| Compound | Symmetry | Method | Remark | Mixing energy relative to PbSe and PbTe in the Fm-3m structure [meV atom⁻¹] |
|---|---|---|---|---|
| Pb2TeSe | P4/mmm, No. 123 | PBEsol | doubtful: the cell and its end members may not have kept one structure | 32.80 |